| Compound | System | Method | Remark | IE shift vs. bare film (from bulk E$_{v}$, avg. of both faces) [eV] |
|---|---|---|---|---|
| a free-standing (100) film of 6 cation layers cut from antipolar orthorhombic (Pbca) ZrO2 | indexed on a 10.1 × 5.3 × 5.1 Å cell, with 2 × (O replaced by NH) on each face per 27 Å² cell | HSE06 on r2SCAN+rVV10 geometries | not checked against measurements; the bare film is only metastable; sensitive to the arrangement of H | -1.54 |